Simulation summary

In₂AlCu₃Se₆ in No. 5 by TASK -> effective mass of electrons 0.23 m_e
CuScMg₂ in No. 99, point defect Cu_Sc[0], 32-atom simulation cell, with respect to the elemental phases by OFR2 (remark: doubtful: it includes the strain energy of another functional's geometry) -> defect formation enthalpy ΔHf 1.11 eV
OsBaTeO₆ in No. 149, point defect Neᵢ[0], 27-atom simulation cell, with respect to the elemental phases by SCAN (remark: doubtful: it includes the strain energy of another functional's geometry) -> defect formation enthalpy ΔHf 0.67 eV
IrAsTe in No. 14, (001) face, slab thickness = 9.3 Å by r2SCAN meta-GGA -> calculated Eg (direct) 0.290 eV
rhombohedral CrCl₃, 2D sheet, layer number N = 1 by r2SCAN+rVV10 -> net magnetic moment μ 0.75 μB per atom
ordered Sn₀.₂₅Ge₀.₇₅ in No. 5, (100) face, hydrogen-terminated film, 10.4 Å thick by BEEF-vdW -> electron affinity (EA) 4.09 eV
Ni₂Co₄Fe in No. 160, (11-20) face, slab thickness = 6.1 Å by DFT (PBEsol) -> D(E) averaged from about 0.2 eV below to about 0.2 eV above EF 1.213 states/eV per atom, spin polarisation in the vicinity of the Fermi level -72.32 %, maximum local spin moment 2.942 μB
Y3Al2 in P4/mbm, neutral Al-on-Y antisite (4-fold site), 30-atom cell, Al-rich by PET-OMAD-S (machine-learned potential) (remark: doubtful: it relaxed to a cell whose proportions differ from the given one's by over 8%) -> defect formation enthalpy ΔHf -0.81 eV